According to HSE06, Cs3Au3P2 [R-3m, No. 166] (uniaxially strained by +0.75% along [11-20]) has a cell parameter along the c axis of 20.32 Å, a ρ of 6.514 g/cc, an avg. NN distance rNN of 2.864 Å, a shortest bond length from Au to its first coordination sphere of 2.386 Å, a longest center-to-vertex distance in the Au coordination polyhedron of 2.387 Å and a mean transverse normal strain of -0.224 %.